Computed values

| compound | system | method | remark | result |
|---|---|---|---|---|
| freestanding (011)-oriented ZrO2 thin film 8 cation layers thick, cut from the ferroelectric orthorhombic Pca2_1 phase | polar direction c, strained -1.5% along both in-plane directions, compensating ions added per 37 Å² cell: 1 OH⁻ on the positive side, 1 H⁺ on the negative side | r²SCAN+rVV10 | not checked against measurements; sensitive to the arrangement of H; the k-mesh can miss a band edge | bulk-referenced electron affinity (positive polarization face) 2.74 eV; electron affinity (EA) based on the bulk conduction band edge, on the face with negative polarisation charge 1.86 eV |
| m-HfO2 (-101) slab in vacuum (P21/c, 8 cation layers) | under +1.5% biaxial strain, clean surfaces | HSE06 on r²SCAN+rVV10 geometries | not checked against measurements; the k-mesh can miss a band edge | depth of the bulk conduction band minimum below the mean vacuum level of the two faces 1.54 eV |